cubic yttrium(III) oxide, calcium–aluminum complex (Ca_Y–Al_Y), charge 0, spin 1/2, on the Y site with 6 O at a mean 2.28 Å and the Y site with 6 O at a mean 2.28 Å, about C1 symmetry, nucleus: Y with 6 O at 2.23 to 2.38 Å, 2.28 Å from the atom with the most spin by DD-PBE0 on HSE06 geometries (remark: a lower, rearranged state exists; the isotropic part lacks core polarization) → ⁸⁹Y isotropic hyperfine coupling constant 6.86 MHz, ⁸⁹Y uniaxial hyperfine constant (A∥ − a_iso)/2 0.10 MHz